Computed values

MoN [No. 62], diffusion of interstitial Re, lattice constants b < c < a by r²SCAN -> q_Bader(Re) at the transition state 0.68 e, local magnetic moment on Re in the transition state 0 μ_B, defect relaxation volume in the saddle-point configuration 25.9 Å^3, minimum Re-N distance at the transition state 1.91 angstrom, minimum Re-Mo distance at the transition state 2.14 angstrom
IrSi [No. 62], diffusion of interstitial Re, lattice parameters b < a < c by r²SCAN -> Q_Bader(Re), lowest-energy state -0.68 e, magnetic moment of the rhenium atom in the minimum-energy configuration 0 μ_B, defect-induced volume change upon relaxation, lowest-energy state 22.5 Å^3, d_min(Re-Si) in the lowest-energy configuration 2.31 angstrom, d_min(Re-Ir) in the lowest-energy configuration 2.51 angstrom
TaTiN2 [No. 141], diffusion of interstitial Re, alloy with ordered site occupancies by r²SCAN -> q_Bader(Re) at the transition state 0.16 e, local magnetic moment on Re in the transition state 0 μ_B, defect relaxation volume in the saddle-point configuration 24.6 Å^3, minimum Re-N distance at the transition state 1.95 angstrom, minimum Re-Ti distance at the transition state 2.11 angstrom, minimum Re-Ta distance at the transition state 2.46 angstrom
Ni2Si [Pnma], Re on Ni's site, the lowest of the inequivalent sites by r²SCAN -> Re Bader charge -0.39 e, atomic magnetic moment of rhenium 0 μ_B, relaxation volume ΔV_rel 6.0 Å^3, minimum Re-Si distance 2.41 angstrom, minimum Re-Ni distance 2.61 angstrom